{"formula": "(100) TaZrN3 surface", "sg": "Pnma", "case": "5.7 Å thin film", "xc": "r²SCAN", "electron affinity [eV]": 4.14}